We ran r2SCAN+rVV10 on Ta3SbSe3 (P63/m) and found that its magnetization M is 0.00 Bohr magnetons per atom.